{"compound": "pristine Ag(111)", "system": "ordered monolayer of the phosphonic acid C6H6F9O3P (R-PO(OH)2 → RPO3H* + ½ H2, R = 1H,1H,2H,2H-perfluorohexyl), Γ = 2.78 molecules nm⁻², 1/cell", "method": "rev-vdW-DF2", "remark": "this kind of calculation missed its lab check; such tilts were far too large", "inclination of the molecular tails to the surface normal [°]": 54}
{"compound": "pristine Ta(110)", "system": "ordered monolayer of the phosphonic acid C6H6F9O3P (R-PO(OH)2 → RPO3H* + ½ H2, R = 1H,1H,2H,2H-perfluorohexyl), Γ = 2.61 molecules nm⁻², 1/cell", "method": "rev-vdW-DF2", "remark": "this kind of calculation missed its lab check; such tilts were far too large", "inclination of the molecular tails to the surface normal [°]": 55}